Simulation summary

S/CoSi₂(111) (Si-Co-Si trilayer termination) at 8.2 S nm⁻², from the clean surface, periodic surface cell, 1.10 nm² in area by r2SCAN+rVV10 (remark: a rebuilt layer, which a real surface needn't reach; from a provisional projection) -> mean ICOHP of the intact Si–Co back bonds before modification, for surface Si bonded to 1 S of the added atoms -2.43 eV, mean ICOHP of remaining silicon–cobalt back bonds after the modification at surface Si attached to 1 added S -1.91 eV